gas-phase dissociative ionization e⁻ + Ti(C5Me5)H3 → Ti(C5Me5)H2⁺ + H + 2 e⁻ / ωB97M-V//ωB97X-D3(BJ) (remark: not checked against measurements) / thermochemical onset at 0 K: 8.95 eV
bixbyite indium oxide, Zr–Zn defect pair (Zr_In–Zn_In), charge +1, spin 1/2, on the In site with 6 O at a mean 2.19 Å and the In site with 6 O at a mean 2.19 Å, about C1 symmetry, nucleus: In with 6 O at 2.12 to 2.26 Å, 2.26 Å from the atom with the most spin / PBEsol on HSE06 geometries / quadrupolar coupling constant CQ of ¹¹⁵In: 141 MHz / N↑ − N↓ in the atom's Voronoi cell: -0.005 electrons